TiV₂O₄ (P6₃mc, no. 186); r2SCAN+U; formation energy -2.64 eV per atom
LiCdBi (P6₃mc, no. 186), (10-10)-oriented surface; r2SCAN+D4; ionization energy 3.82 eV
Si₂Sb₂Te (Cmc2₁, no. 36); r2SCAN+rVV10; density 4.83 g/cm³; energy above competing phases 176 meV/atom; cohesive energy 3.42 eV/atom
Ti4NbAl (P3m1); r2SCAN; largest atomic moment 0.60 μB; magnetisation 0.00 T; size of the spin polarisation at Fermi level 9 %; lead of parallel spins over the best other order -6 meV per magnetic atom